{"compound": "the reaction Ru(Me-amd)2* + H* → Ru(Me-amd)* + HMe-amd* on Ru(10-11)", "system": "HMe-amd: N,N'-dimethylacetamidine, Me-amd: N,N'-dimethylacetamidinate", "method": "r2SCAN+rVV10//rev-vdW-DF2", "remark": "the same calculation in rev-vdW-DF2 missed its lab check; the saddle is only one stage's, and another may be higher; DFT didn't follow the whole path", "activation energy Ea (reference: reactants adsorbed separately) [eV]": 2.45}
{"compound": "silicon (100) surface in the 2×1 reconstruction with one hydrogen atom bonded to each dimer atom", "system": "surface Si atom (bonded to H and 2 Si, and to Zn of the adsorbate; 0.1 Å above the adsorbate-free surface's top heavy atom) beside reacted ZnMe2 (split into CH3Zn (on Si) and CH3 (on Si)), areal coverage of 0.85 per square nanometer", "method": "r2SCAN on r2SCAN+rVV10 geometries", "remark": "other products may be lower", "ground-state partial charge on Si from Bader analysis [e]": 0.56, "final-state partial charge on Si from Bader analysis, including the charge of the core hole [e]": -0.61}
{"compound": "α-quartz SiO₂", "system": "B_Si-C_Si, charge 0, C1 symmetry, atom: the defect's C, with 3 O as neighbours", "method": "r²SCAN", "Einstein frequency along the stiffest axis (all other atoms fixed) [1/cm]": 1467, "second-highest vibrational wavenumber from the single-atom partial Hessian (all other atoms frozen) [1/cm]": 1067, "lowest principal Einstein frequency of the atom with the rest of the lattice held fixed [1/cm]": 693}
{"compound": "zircon-type HfSiO₄", "system": "V_O-V_O, charge -1, spin 1/2, about C1 symmetry, nucleus: Si with 3 O at 1.68 to 1.70 Å, 2.75 Å from the atom with the most spin", "method": "DD-PBE0 on HSE06 geometries", "remark": "this charge is never the stable one; the isotropic part lacks core polarization", "isotropic hyperfine constant a(²⁹Si) [MHz]": -6.15, "anisotropic ²⁹Si hyperfine constant b (A∥ = a + 2b) [MHz]": -6.32}
{"compound": "elementary step *Si₃H₈ → *SiH₃SiH₂SiH₂ + *H on tetragonal-phase MoSi₂(110) with mixed Mo/Si termination", "method": "harmonic transition-state theory on optB88-vdW//rev-vdW-DF2", "remark": "the same calculation in rev-vdW-DF2 missed its lab check on barriers; an adsorbate has partly split; it probably has a faster way to split", "log10 kf(200 °C) in s⁻¹": 4.8, "log10 kf(300 °C) in s⁻¹": 6.3, "log10 kf(400 °C) in s⁻¹": 7.4}
{"compound": "gaseous RuO", "system": "name: ruthenium monoxide", "method": "PBE0-D3(BJ)//ωB97X-D3(BJ)", "remark": "not checked against measurements", "vertical EA [eV]": 1.18, "EA_ad [eV]": 1.18, "anion VDE [eV]": 1.19}
{"compound": "amorphous indium gallium oxide with an atomic In:Ga ratio of 1:1", "system": "Ga atom (bonded to 4 O; 3.24 Å from the defect) at interstitial H (charge -1; as H on metal; nearest metals Ga at 1.6 Å, Ga at 2.5 Å, Ga at 2.5 Å, In at 2.9 Å and Ga at 3.2 Å)", "method": "r²SCAN", "remark": "such values missed their lab check; a learned potential made the glass; usually not the lowest form at this charge; the sign means little, as η is near 1", "nuclear quadrupole coupling constant C_Q of ⁷¹Ga [MHz]": 31.0, "quadrupolar asymmetry": 0.90}
{"compound": "a-In–Ga–Zn–O with cation ratio In:Ga:Zn = 1:1:2", "system": "O atom (bonded to 1 Ga and 3 Zn at 1.89 to 2.19 Å), defect-free quenched configuration #2", "method": "r²SCAN", "remark": "such values missed their lab check; a learned potential made the glass", "NQCC C_Q for ¹⁷O [MHz]": 2.49, "quadrupolar asymmetry": 0.36}
{"compound": "Si₂₇C₁₈O₄₅H₅₄ model of organosilicate glass (SiCOH) with a methyl-to-silicon ratio of 2:3", "system": "reaction Si-CH3 + H2S → Si-SH + CH4 of one molecule with one Si-CH3 bond, for one representative 1.84 Å Si–C bond, attacked Si coordinated by 3 O and 1 C, leaving C by 3 H and 1 Si, at 111°, 111° and 111° to the breaking bond", "method": "transition-state theory on r2SCAN+rVV10", "remark": "not checked against measurements; the glass is a bond-switching model; no tunnelling or back reaction", "log10 prefactor (s⁻¹, incl. ZPE term, 900 °C)": 12.7}
{"compound": "wurtzite AlN doped with 8.33% Y on the cation sites, with the dopants aligned in continuous columns along the c axis", "system": "variable-cell relaxation to zero stress, Al₄₄Y₄N₄₈ supercell, single-domain state", "method": "LDA", "remark": "not checked against measurements", "piezoelectric coefficient e33 [C m⁻²]": 1.69, "piezoelectric coefficient e31 [C m⁻²]": -0.68, "piezoelectric coefficient e15 [C m⁻²]": -0.42, "substrate-clamped piezoelectric coefficient (e31,f) [C m⁻²]": -1.26}
{"compound": "monoclinic ZrO₂", "space_group": "P2₁/c, monoclinic", "system": "As_O, charge +2, spin 1/2, on the O site with 3 Zr at a mean 2.09 Å, about C1 symmetry, nucleus: Zr with 6 O at 2.03 to 2.34 Å and 1 As at 2.86 Å, 2.86 Å from the atom with the most spin", "method": "r2SCAN on HSE06 geometries", "remark": "this charge is never the stable one; the isotropic part lacks core polarization; in a test radical the isotropic part was over 25% off the all-electron value", "⁹¹Zr dipolar hyperfine term T (A∥ = a_iso + 2T) [MHz]": -10.1}
{"compound": "amorphous InGaZnO₄ quenched at 3 K/ps", "system": "O atom (bonded to 2 Ga and 1 Zn; to 1 In, 2 Ga and 1 Zn without the defect; 3.57 Å from the defect) at an O vacancy (charge 0; the missing O was bonded to 3 In and 1 Zn; nearest metals In at 1.4 Å, In at 2.0 Å, In at 2.7 Å, Zn at 2.7 Å and Ga at 3.1 Å)", "method": "r²SCAN", "remark": "not checked against measurements; a learned potential made the glass; it may ionize in a larger cell; with the core hole its sign may differ", "initial-state O 1s core-level shift (CLS) from the mean O binding energy in the defect-free film [eV]": -0.56, "defect-induced initial-state shift in the O 1s binding energy of the same atom [eV]": -0.30}
{"compound": "Ru at the Σ5 (210)[001] symmetric tilt grain boundary in fcc Rh", "system": "most stable site, one solute atom per 0.81 nm²", "method": "r²SCAN", "smallest Ru-Rh spacing around the Ru solute [Å]": 2.34, "Q_Bader(Ru solute) [e]": 0.25, "Hirshfeld-projected local moment on the Ru impurity atom [μB]": 0.00, "Voronoi volume of the Ru solute [Å3]": 13.9}
{"compound": "gas-phase oxidative addition MoCp(CO)(NO) + H2O → MoHCp(OH)(CO)(NO)", "method": "PW6B95-D3(BJ)//ωB97X-D3(BJ) (ωB97X-V for some structures)", "remark": "the same calculation in ωB97M-V missed its lab check on transition metals' reaction enthalpies", "enthalpy of reaction at 298 K [kJ mol⁻¹]": -66.8}
{"compound": "Lu-doped wurtzite GaN with Lu on 16.7% of cation sites", "system": "(0001) thin film, in-plane biaxial strain +2%, one Ga₄₀Lu₈N₄₈ quasirandom supercell, homogeneous ferroelectric switching along the path through the planar h-BN-like configuration", "method": "r2SCAN+rVV10", "mean anion–cation relative displacement [Å]": 1.149, "effective charge per anion over the polarisation reversal path [e]": -3.07}
{"compound": "amorphous indium gallium zinc oxide (In:Ga:Zn = 4:1:1 in atomic ratio) with interstitial hydrogen", "system": "sample-averaged value", "method": "DD-PBE0", "remark": "a learned potential made the glass; the activation energy is too high, to judge by measurements", "Em (long-range, from the deepest site), q = +1 [eV]": 1.42}